First-principles data

orthorhombic Ti2O3 (dititanium trioxide) [Immm], (1 0 3) face, on: cation by r²SCAN+U => NH3 adsorption energy at a metal or metalloid cation site -1.05 eV
ilmenite NiTiO3 [R-3], (10-14) surface, on: cation by r²SCAN+U => NH3 adsorption energy at a metal or metalloid cation site -1.20 eV
MnHf(BO3)2 [R-3], (10-14) surface, on: cation by r²SCAN+U => NH3 adsorption energy at a metal or metalloid cation site -1.65 eV
Li2MgPtTi2O8 [P43212], (100) surface, on: cation by DFT (r2SCAN) => NH3 adsorption energy at a metal or metalloid cation site -1.82 eV